Calculated properties

When La2Fe2B2C (space group C2/m) is calculated with r2SCAN, the maximum ρλ over the transport axes is 76.8 ×10⁻¹⁶ Ω m².
We ran r2SCAN+U on PbCrPuO6 (space group P-31c) and found that its calculated band gap is 0.89 eV.